Computed values

CsK2TlBr4 (space group P2/m) / r²SCAN+rVV10 / occupation n_5p per Cs atom: 6.0 / cesium 5p band centre (filled states only, valence band top at zero): -6.70 eV / occupation n_3p per K atom: 6.0 / potassium 3p band centre (filled states only, valence band top at zero): -11.99 eV / occupation n_6s per Tl atom: 1.9 / thallium 6s band centre (filled states only, valence band top at zero): -3.34 eV
Fe2MnSn (space group I4mm) / r2SCAN / occupation n_5p per Sn atom: 3.4 / EF-referenced center of mass of the occupied Sn 5p partial DOS: -4.02 eV
ScHf₂InC (space group No. 123) / r2SCAN / occupation n_5p per In atom: 2.6 / EF-referenced center of mass of the occupied In 5p partial DOS: -2.57 eV / occupation n_2p per C atom: 3.4 / EF-referenced center of mass of the occupied C 2p partial DOS: -3.64 eV
Cs4TlCe3Se8 (space group R-3m) / r²SCAN+rVV10 / occupation n_4f per Ce atom: 1.1 / EF-referenced center of mass of the occupied Ce 4f partial DOS: -0.49 eV / occupation n_4p per Se atom: 4.8 / EF-referenced center of mass of the occupied Se 4p partial DOS: -2.08 eV